DFT results

* BaScAuTe3 [P2_1/m], (010) slab, 13.0 Å film: PBEsol EA 3.76 eV
* AlB2-type titanium diboride, Bi atom occupying a Ti lattice site, 1 in 8: r2SCAN length of lattice vector a 3.059 Å, c-axis lattice parameter 3.396 Å, average distance from the dopant site to its 12 nearest neighbors 2.561 Å, change in average atomic volume 7.805 %
* Ru4NiSi5 [C2/m]: r2SCAN length of lattice vector a 12.12 Å, b lattice parameter 4.122 Å, c-axis lattice parameter 5.042 Å, ρ 8.232 g/cc, mean NN distance 2.473 Å, conventional unit-cell parameter β 105.0 °
* BaV2P4O14 [P-1], Cl substituting for O (site 5 of 7), 1 in 28: LDA (remark: doubtful: it includes the strain energy of another functional's geometry) energy of substitution 3.77 eV
* Ta5WC6 [C2/m], (100) slab, 14.1 Å film: r2SCAN mean NN distance 2.162 Å, distance between the top and bottom atomic planes of the slab 12.72 Å, shortest interatomic distance d_min 2.085 Å
* SrSc4Zn5 [P4/mmm], (110) slab, 9.6 Å film: PBEsol workfunction 3.51 eV
* BaFeRhP2 [I-4m2], neutral Fe-on-Rh antisite, 25-atom cell: r2SCAN mean density of states in a window of roughly ±0.4 eV centred on EF 0.404 states/eV per atom
* Nb5WC3 [P3m1]: HSE12s mean density of states in a window of roughly ±0.4 eV centred on EF 0.299 states/eV per atom
* In3B2PAs4 [Imm2], (100) slab, 7.6 Å film: MS1 mean density of states in a window of roughly ±0.2 eV centred on EF 0.102 states/eV per atom
* titanium orthosilicate [P-42_1m], (100) slab, 4.4 Å film: PBEsol EA 4.75 eV
* EuZn11 [I4_1/amd], Ni atom occupying a Zn lattice site (site 1 of 3), 1 in 22: PBEsol mean density of states in a window of roughly ±0.4 eV centred on EF 0.789 states/eV per atom, degree of spin polarisation around EF 67.87 %, cell spin magnetic moment 13.74 μ_B, maximum site-projected spin moment 6.738 μ_B
* MoCu [P4/mmm]: LDA mean density of states in a window of roughly ±0.4 eV centred on EF 0.657 states/eV per atom
* LaPd3In2 [P6_3/mmc], neutral La interstitial, 36-atom cell: PBEsol mean density of states in a window of roughly ±0.4 eV centred on EF 0.504 states/eV per atom
* ZrFe6P4 [P-6m2], neutral vacancy on the P sublattice (6-fold site), 33-atom cell: PBEsol mean density of states in a window of roughly ±0.4 eV centred on EF 0.898 states/eV per atom, degree of spin polarisation around EF -7.20 %, cell spin magnetic moment 2.787 μ_B, maximum site-projected spin moment 1.101 μ_B
* Yb2Pd2In [P4/mbm], Cd substituting for In, 1 in 6: r2SCAN length of lattice vector a 7.492 Å, c-axis lattice parameter 3.876 Å, average distance from the dopant site to its 4 nearest neighbors 2.942 Å, change in average atomic volume -0.003 %
* ordered Hf0.5Zr0.25Ti0.25N [C2/m], (010) slab, 7.9 Å film: r2SCAN mean density of states in a window of roughly ±0.2 eV centred on EF 0.504 states/eV per atom
* Zr5In [Cmmm], (010) slab, 13.6 Å film: HISS mean density of states in a window of roughly ±0.2 eV centred on EF 1.138 states/eV per atom
* Rb3Li3Zn2CdS6 [F222]: r2SCAN alloy formation enthalpy from the I-4m2 parent compounds RbLiCdS2 and RbLiZnS2 -2.171 meV/atom
* SnSiGeSe6 [C2]: r2SCAN (remark: doubtful) hole conductivity effective mass (directional harmonic mean) 0.916 m_e
* LiBaInCl6 [P312], neutral O interstitial, 27-atom cell, from the pure elements: PBEsol formation energy E_f 0.60 eV
* YbFe2Ge2 [I4/mmm], (100) surface, 5.8 Å film: PBEsol degree of spin polarisation around EF -23.44 %, maximum site-projected spin moment 1.814 μ_B
* A15 W3Si [Pm-3n], Ge substituting for Si, 25% Ge: LDA mean density of states in a window of roughly ±0.4 eV centred on EF 0.416 states/eV per atom
* Au6AgSn [P-6m2], neutral Ag interstitial, 24-atom cell, from the pure elements: r2SCAN+SOC (remark: doubtful: it includes the strain energy of another functional's geometry) formation energy E_f 1.66 eV
* Mg2ScPd [F-43m]: v2-sregTM mean density of states in a window of roughly ±0.2 eV centred on EF 0.821 states/eV per atom, average band velocity magnitude at EF 3.698 10⁵ m/s